Q: What does EAM (force field) give for CoFe3Ni4 in P4/mmm (+1.5% shear strain between [100] and [001])?
A: The strain energy is 0.832 meV/atom and the shear stress σs is 1.599 GPa.

Task: estimate the SevenNet-0 (machine-learned potential) result for Y2FeAu in P4/mmm (+1.5% (001) biaxial strain).
Answer: strain energy 1.652 meV/atom and average of the two in-plane principal stresses (tension taken as positive) 0.805 GPa

Q: What does r2SCAN give for BaZrO3 in I4/mcm (+4.5% shear strain between [110] and [001])?
A: The strain energy is 8.297 meV/atom and the shear stress σs is 4.049 GPa.

Q: What does PET-OMAD-S (machine-learned potential) give for La4As2SbBi in P2/m (+2.4% uniaxial strain along [100])?
A: The strain energy is 2.391 meV/atom and the stress along the uniaxial loading direction (positive for tension) is 1.038 GPa.